First-principles data

According to SCAN, trigonal ordered In0.5Ga0.5S0.25Se0.75 (#156) (+1% isotropic strain within the (0001) plane) has an electron effective mass m* of 0.14 m₀.
According to DFT (PBE), orthorhombic BiZnBa2Sb (#46) (+2.4% equibiaxial strain in (100), other strain components zero) has an electron effective mass m* of 0.68 m₀.
At the revPBE level, monoclinic Lu2YLaO6 (#6) (under uniaxial strain of +1% in the [100] direction) shows an electron effective mass m* of 0.62 m₀.
At the SCAN level, trigonal Mo2WS4Se2 (#156) (under uniaxial strain of +2.25% in the [1-100] direction) shows an electron effective mass m* of 0.60 m₀.
At the DFT-LDA level, hexagonal Hf3Si3N8 (#174) shows an electron effective mass m* of 0.46 m₀.
At the r2SCAN+rVV10 level, monoclinic Zn2CdSeTe2 (#8) shows an electron effective mass m* of 0.10 m₀.
At the DFT (PBEsol) level, Pb2HfTiO6 (Pmm2) (remark: doubtful) shows an electron effective mass m* of 1.01 m₀.
According to GFN1-xTB (tight binding), BN (F-43m) has an electron effective mass m* of 0.92 m₀.
According to DFT (PBEsol), tetragonal ordered Al0.4Ga0.6P (#119) has an electron effective mass m* of 0.31 m₀.
According to PBE+D3, SiSe2 (Ibam) (-3.6% uniaxial strain along [001], other dimensions held) has an electron effective mass m* of 0.71 m₀.
According to DFT (PBEsol), monoclinic AlNa3P2 (#15) (-4.5% isotropic strain within the (001) plane) (remark: doubtful: it relaxed to a cell whose proportions differ from the given one's by over 8%) has an electron effective mass m* of 0.50 m₀.
According to DFT (PBE), LaYAl2O6 (I-42m) (-3.6% uniaxial strain along [100], other dimensions held) has an electron effective mass m* of 0.61 m₀.
According to DFT-LDA, Mg3Zn5S8 (Pm) (+2% biaxial strain in the (100) plane) has an electron effective mass m* of 0.19 m₀.
According to DFT (PBE), calcite-type gallium borate (#167) (+3% isotropic strain within the (0001) plane) has an electron effective mass m* of 0.48 m₀.
At the GFN1-xTB (tight binding) level, monoclinic GeSi2N4 (#6) (+1.5% equibiaxial strain in (100), other strain components zero) shows an electron effective mass m* of 0.79 m₀.
According to DFT (PBEsol), orthorhombic ordered Ga0.75Al0.25Sb (#25) (remark: doubtful: the gap is so narrow that the bands may be inverted) has an electron effective mass m* of 0.02 m₀.
At the DFT-LDA level, tetragonal ordered MgS0.5Se0.5 (#123) (under uniaxial strain of +1.5% in the [110] direction) (remark: doubtful) shows an electron effective mass m* of 0.31 m₀.
According to RPBE, trigonal ordered Mg0.25Zn0.75O (#156) (-3.6% equibiaxial strain in (0001), other strain components zero) (remark: doubtful: the differences between the cells may be largely numerical noise or rounding) has an electron effective mass m* of 0.26 m₀.
According to DFT (PBEsol), tetragonal ordered Sc0.5In0.5N (#123) has an electron effective mass m* of 0.11 m₀.
According to LAK, Ba2AlTaO6 (Fm-3m) has an electron effective mass m* of 1.00 m₀.
According to PBE+D3(BJ), rhombohedral cadmium(II) chloride (#166) (+2% isotropic strain within the (0001) plane) has an electron effective mass m* of 0.38 m₀.
At the mBJ level, Zn2SnGeO6 (R3) shows an electron effective mass m* of 0.31 m₀.
At the DFT (PBE) level, cubic NaK2AsCl6 (#225) (at 2 GPa) shows an electron effective mass m* of 0.53 m₀.
At the DFT (PBEsol) level, tetragonal ScCsCl4 (#137) (remark: doubtful) shows an electron effective mass m* of 3.50 m₀.